LaIn (Cmcm, orthorhombic) | SG4 (remark: without LO-TO splitting) | highest zone-center phonon frequency: 155 cm-1
MoInZn₂ (P4/mmm, tetragonal) | PBEsol (remark: without LO-TO splitting) | highest zone-center phonon frequency: 216 cm-1
KLi2BiS4 (I-42m) | PBEsol (remark: without LO-TO splitting) | highest zone-center phonon frequency: 333 cm-1
KSeO₂Cl (P2₁/m, monoclinic) | r2SCAN (remark: without LO-TO splitting) | highest zone-center phonon frequency: 912 cm-1
Ga₆AlBi₇ (R3m, rhombohedral) | PBEsol (remark: without LO-TO splitting) | highest zone-center phonon frequency: 282 cm-1
Cs₂SnS₂O₈ (R3̄m, rhombohedral) | PBEsol (remark: without LO-TO splitting) | highest zone-center phonon frequency: 1141 cm-1
Ca4Nb2S9 (P63/m) | PBEsol (remark: without LO-TO splitting) | highest zone-center phonon frequency: 424 cm-1
D022-MgAl3 (I4/mmm) | HISS (remark: without LO-TO splitting) | highest zone-center phonon frequency: 312 cm-1
HfTeH₂ (R3m, rhombohedral) | vdW-DF-cx (remark: without LO-TO splitting) | highest zone-center phonon frequency: 1297 cm-1
FrK₂F₃ (P3̄m1, trigonal), +2.4% strain along [0001], no Poisson relaxation | PET-MAD-S 1.6 (machine-learned potential) (remark: without LO-TO splitting) | highest zone-center phonon frequency: 246 cm-1
CaMgZn₂Cd (I4̄m2, tetragonal) | HSE03 (remark: without LO-TO splitting) | highest zone-center phonon frequency: 217 cm-1
AuCoP (P4/nmm) | PET-OMat-S (machine-learned potential) (remark: without LO-TO splitting) | highest zone-center phonon frequency: 369 cm-1